[ωB97M-V/SMD//B3LYP-D4 with no outer waters] aqueous [Zn(C2H4NO2)(OH)(H2O)3], octahedral, singlet, ligand bound by 1 amine N and 1 carboxyl O; ligand, in any protonation state: glycinate: intrinsic atomic orbital charge on Zn = 1.53 e, intrinsic atomic orbital charge on the glycinate ligand = -0.82 e, mean intrinsic atomic orbital charge per water ligand = 0.04 e, intrinsic atomic orbital charge on the hydroxide ligand = -0.85 e, intrinsic atomic orbital charge on the most positive H = 0.425 e
[DFT (PBEsol)] GaN:Sc (41.7 cat%), layered hexagonal structure with the layers fixed flat, clamped to the wurtzite phase's (0001) plane at -2% biaxial strain, one quasi-random Ga28Sc20N48 cell (remark: not checked against measurements): energy relative to the wurtzite film = 368.9 meV per formula unit
[r2SCAN meta-GGA] interstitial carbon at the (210)[001] Σ5 symmetric tilt grain boundary of fluorite NiSi2, one solute atom per 1.30 nm² (remark: not checked against measurements; the cut leaves faces that lie above the crystal's plain ones): Rice-Wang change in the work of separation per solute atom (negative if embrittling) (solute left where the cleavage finds it) = 0.63 eV, change in the work of separation per area (solute left where the cleavage finds it) = 0.08 J/m², free-surface segregation energy from an interstitial site in bulk NiSi2 (negative if bound) (solute left where the cleavage finds it) = -2.27 eV
[ωB97M-V/SMD//B3LYP-D4 with no outer waters] aqueous conversion of [Fe(C2H5O7P2)(OH)(H2O)3]⁻ (octahedral, sextet, ligand bound by 2 phosphoryl O, protonated at alcohol O and phosphoryl O) to [Fe(C2H6O7P2)(OH)2(H2O)2]⁻ (octahedral, sextet, ligand bound by 2 phosphoryl O, protonated at alcohol O and phosphoryl O ×2), balanced by liquid water; ligand, in any protonation state: 1-hydroxyethane-1,1-diphosphonate (remark: not checked against measurements): standard Gibbs energy change at 25 °C = 22.4 kJ/mol
[BEEF-vdW on rescaled rev-vdW-DF2 geometries] stepped Ru(10-15) with one Ru atom at a depth of 0.8 Å replaced by F, F relaxes off the site (remark: the same calculation in rev-vdW-DF2 missed its lab check on pure metals; metastable, as the impurity lies lower away from the site): substitution energy (F taken from gaseous HF minus ½ H2, Ru returned to solid Ru) = 1.01 eV, segregation energy (from the like site 3.9 Å deep, negative if this site is favored) = -3.33 eV
[ωB97M-V//ωB97X-D3(BJ)] gaseous AlH3(NCMe), name: (acetonitrile)trihydridoaluminium: change in the cation's energy on relaxing from the neutral's geometry = -1.10 eV
[r2SCAN meta-GGA] orthorhombic Pca2₁ Hf0.25Zr0.75O2, stress-free, one quasi-random Zr24Hf8O64 cell, uniform polarization reversal through the tetragonal structure (remark: the same calculation in r2SCAN+rVV10 missed its lab check; real films switch at far lower fields): intrinsic coercive field from the path's steepest slope (forward) = 12.4 MV/cm, intrinsic coercive field from the path's steepest slope (backward) = 12.3 MV/cm
[optB88-vdW//rev-vdW-DF2] the reaction Mo(C6H6)2(g) + 2 SiCl4(g) + 4 H2(g) → MoSi2(s) + 2 C6H6(g) + 8 HCl(g) (remark: this method missed its lab check, putting depositions too far uphill): electronic reaction energy = 3.54 eV, reaction free energy with each gas at 1 bar (200 °C) = 1.23 eV, reaction free energy with each gas at 1 bar (300 °C) = 0.75 eV, reaction free energy with each gas at 1 bar (400 °C) = 0.27 eV
[harmonic transition-state theory on RPBE//rev-vdW-DF2] reaction SiHN(CH3)2* → SiN(CH3)2* + H* on Si-terminated ZrSi2(021) (axes c < a < b): log10 of the forward rate constant in s⁻¹ (200 °C) = 11.5, log10 of the forward rate constant in s⁻¹ (300 °C) = 11.9, log10 of the forward rate constant in s⁻¹ (400 °C) = 12.2, log10 of the backward rate constant in s⁻¹ (300 °C, per site at unit coverages) = 5.4
[r2SCAN meta-GGA] amorphous In-Ga-Zn oxide (In:Ga:Zn = 1:1:2), Zn atom (bonded to 4 O at 1.90 to 2.03 Å), defect-free, quenched sample 4 (remark: such values missed their lab check; a learned potential made the glass; the sign means little, as η is near 1): quadrupole coupling C_Q of ⁶⁷Zn = -18.9 MHz, field-gradient asymmetry η = 0.97
[BEEF-vdW on rescaled rev-vdW-DF2 geometries] CoSi(100) slab with one Al atom substituted at the Co site 3.0 Å below its Co/Si-terminated surface (remark: the same calculation in rev-vdW-DF2 missed its lab check on pure metals): segregation energy (from the like site 4.3 Å deep, negative if this site is favored) = -0.36 eV
[DFT (PBEsol)] P21/c-phase Hf0.5Zr0.5O2 with 12.5% of cation sites Gd, 6.25% of cation sites Ge and 3.12% of O sites vacant to compensate charge, stress-free, one quasi-random Hf13Zr13Gd4Ge2O62 cell (remark: not checked against measurements): energy relative to the polar Pca21 phase = -24.7 meV per formula unit
[ωB97M-V//ωB97X-D3(BJ)] e + TiCl4(AsH3) → Cl + TiCl3(AsH3)+ + 2e (dissociative ionization, gas phase) (remark: not checked against measurements): thermochemical threshold energy at 0 K = 10.80 eV
[PBEsol ΔSCF on r2SCAN+rVV10 geometries] amorphous InGaZnO4 with 6.9 OH per nm², C atom (in C6H18HfN3; bonded to 3 H and N; C-N 1.47 Å) of the adsorbed product of the step O-H* + Hf(NMe2)4 → O-Hf(NMe2)3* + HNMe2, coverage 0.86 per nm² (remark: its lab check passed, but had no case like this; one small patch, and a learned potential made the glass; the surface is metastable, as it has a lower form; the product may have lower forms): core-level C 1s binding energy (from the vacuum level of the adsorbate-free surface, calibrated to one measured line) = 290.67 eV
[r2SCAN with spin–orbit coupling + Boltzmann transport with a constant mean free path] rhombohedral Ba2N in R-3m, #166, r2SCAN structure (remark: not checked against measurements; without dispersion, so weakly bound layers or chains may lie too far apart): transverse orbital magnetoresistance Δρ/ρ (averaged over three axes, with field times mean free path at 100 T nm) = 0.66 %, transverse orbital magnetoresistance Δρ/ρ (averaged over three axes, with field times mean free path at 1000 T nm) = 32 %, longitudinal orbital magnetoresistance Δρ/ρ (averaged over three axes, with field times mean free path at 100 T nm) = 0.47 %, longitudinal orbital magnetoresistance Δρ/ρ (averaged over three axes, with field times mean free path at 1000 T nm) = 20 %
[scalar-relativistic Hartree-Fock] neutral Sc atom interacting with a neutral Cu atom in vacuum, lowest electronic state found, relative to the separate atoms (remark: not checked against measurements): interaction energy (1.8 Å apart) = 3.994 eV, interaction energy (2 Å apart) = 2.044 eV, interaction energy (2.2 Å apart) = 0.900 eV